Task: estimate the MACE-MPA-0+D3(BJ) (machine-learned potential) result for Cl on the Se site (Cl(Se)) (site 2 of 3) in Cd2Zn4S3Se3 in Pm, no. 6 (1 of 6 replaced).
Answer: substitution energy E_sub -0.1 eV

Q: What does HISS give for GdNi3PdIn in R3m, no. 160 (remark: doubtful: it includes the strain energy of another functional's geometry)?
A: The energy relative to the composition-weighted average of GdNi4In and GdPd4In in their F-43m forms is -122.0 meV atom⁻¹.

Task: estimate the r2SCAN result for Ca3NbN3 in Cmcm, no. 63.
Answer: lattice parameter a 8.756 Å, unit-cell edge length b 10.63 Å and lattice parameter c 5.134 Å

Q: What does HISS give for a (1 1 0)-oriented surface of YMn4Si2 in Cmmm, no. 65 (thickness t = 14.7 Å)?
A: The E_vac − E_F is 4.8 eV.

Task: estimate the HSE06 result for Re on the Ni site (Re(Ni)) in hexagonal perovskite barium nickelate (1 of 6 replaced).
Answer: theoretical largest eigenvalue gap in the neighborhood of the Fermi level 1.749 eV, theoretical highest occupied to lowest unoccupied eigenvalue gap 0.000 eV, total spin magnetic moment of the cell 3 μB and largest local magnetic moment (spin contribution) 1.385 μB

Task: estimate the TPSS result for Te on the P site (Te(P)) in MgNiP in P6_3/mmc, no. 194 (1 of 8 replaced) (remark: doubtful: it includes the strain energy of another functional's geometry).
Answer: substitution energy E_sub 1.0 eV

Q: What does HSE06 give for CoAl3 in P4_2/mnm, no. 136?
A: The N(E) within ~0.4 eV of E_F is 0.207 states/eV per atom.

Q: What does optB88-vdW give for Ba2Pt2Ga2SnPbGe2 in C2, no. 5?
A: The N(E) within ~0.4 eV of E_F is 0.385 states/eV per atom and the energy relative to the composition-weighted average of BaPtGaSnGe and BaPtGaPbGe in their Aem2 forms is 2.283 meV atom⁻¹.

Task: estimate the LDA result for Bi2CN17 in P1, no. 1 (far configuration).
Answer: theoretical largest eigenvalue gap in the neighborhood of the Fermi level 1.621 eV and theoretical highest occupied to lowest unoccupied eigenvalue gap 0.000 eV

Q: What does N12 give for Sc3Rh2In4 in P-6, no. 174?
A: The N(E) within ~0.4 eV of E_F is 0.558 states/eV per atom.

Q: What does r2SCAN give for a (10-11)-oriented surface of Y4Rh2Au in R-3m, no. 166 (thickness t = 12.4 Å)?
A: The average nearest-neighbour interatomic distance is 2.824 Å, the z_max − z_min of the slab's atomic positions is 11.34 Å and the smallest interatomic separation is 2.705 Å.

Task: estimate the PBEsol result for a (0 0 1)-oriented surface of NiCuTe in P4/nmm, no. 129 (thickness t = 17.3 Å).
Answer: E_vac − E_F 4.3 eV

Q: What does AM05+U give for Bi on the Zn site (Bi(Zn)) (site 2 of 6) in CdZn6S7 in R3m, no. 160 (1 of 18 replaced)?
A: The total spin magnetic moment of the cell is 1 μB and the largest local magnetic moment (spin contribution) is 0.421 μB.

Task: estimate the r2SCAN result for a (11-20)-oriented surface of MgCd2Se3 in P-3m1, no. 164 (thickness t = 7.9 Å).
Answer: specific surface energy 0.6 J m-2

Task: estimate the PBEsol result for the neutral C vacancy (V(C)) in ordered Cs0.5Rb0.5C in Pnma, no. 62 (32 atoms/cell) (remark: doubtful).
Answer: theoretical largest eigenvalue gap in the neighborhood of the Fermi level 0.755 eV

Q: What does PBEsol give for FrAlGe in P4/nmm, no. 129?
A: The N(E) within ~0.2 eV of E_F is 0.127 states/eV per atom, the Hill-averaged shear modulus G_H is 11.95 GPa, the E_Hill is 27.22 GPa, the c11 is 47.51 GPa, the c12 is 11.21 GPa and the c13 is 6.71 GPa.